Simulation summary

DD-PBE0 on HSE06 geometries run on AlN, N_Al, charge -2, spin 1, about Cs symmetry, nucleus: N with 3 Al at 1.79 to 1.80 Å, 2.76 Å from the atom with the most spin, mean of 2 alike finished: ¹⁴N Fermi contact hyperfine constant = 5.92 MHz, ¹⁴N dipolar HFCC A_dip (A∥ = A_iso + 2A_dip) = 1.49 MHz, ¹⁴N nuclear quadrupole coupling constant = -0.45 MHz, N↑ − N↓ in the atom's Voronoi cell = 0.053 electrons
PBEsol on HSE06 geometries run on GaN, N_i, charge +2, spin 1/2, about C1 symmetry, nucleus: N with 1 N at 1.18 Å and 2 Ga at 2.12 to 2.17 Å, part of the defect and with the most spin finished: ¹⁴N Fermi contact hyperfine constant = 9.47 MHz, ¹⁴N dipolar HFCC A_dip (A∥ = A_iso + 2A_dip) = 27.3 MHz, ¹⁴N nuclear quadrupole coupling constant = 4.32 MHz, N↑ − N↓ in the atom's Voronoi cell = 0.506 electrons
r2SCAN on HSE06 geometries run on Si2N2O (space group Cmc21), O on N's site next to a vacancy of N, charge -1, spin 1/2, about C1 symmetry, nucleus: N with 3 Si at 1.71 to 1.80 Å, 3.77 Å from the atom with the most spin (remark: in a test radical the isotropic part was over 25% off the all-electron value) finished: ¹⁴N Fermi contact hyperfine constant = 32.5 MHz, ¹⁴N dipolar HFCC A_dip (A∥ = A_iso + 2A_dip) = 1.97 MHz
PBEsol on HSE06 geometries run on β-Si3N4 (space group P63/m), Ge_N, charge -2, spin 1/2, on the N site with 3 Si at a mean 1.74 Å, about Cs symmetry, nucleus: N with 3 Si at 1.71 to 1.74 Å, 4.5 Å from the atom with the most spin, mean of 2 alike (remark: this charge is never the stable one) finished: ¹⁴N Fermi contact hyperfine constant = 6.46 MHz, ¹⁴N dipolar HFCC A_dip (A∥ = A_iso + 2A_dip) = 0.29 MHz, ¹⁴N nuclear quadrupole coupling constant = -1.95 MHz, N↑ − N↓ in the atom's Voronoi cell = 0.009 electrons